DFT results

SnS2 [No. 137] by r²SCAN+D3(BJ) => theoretical density 3.921 g/cc, mean nearest-neighbour (NN) spacing 2.413 Å, unit-cell parameter a 3.757 Å, lattice constant c 10.97 Å, mean distance d_avg of the 4 nearest atoms from the Sn site 2.413 Å; vs observed: SnS2 (hexagonal, P-3m1): density = 4.51 g/cm³
NbRhGe [F-43m] by PBEsol => stiffness matrix element C44 92.05 GPa, Poisson's ratio νH in the Hill approximation 0.328, polycrystalline longitudinal sound velocity 5.812 km s⁻¹, vt (polycrystal) 2.940 km s⁻¹, Debye temperature from elastic constants 380.3 K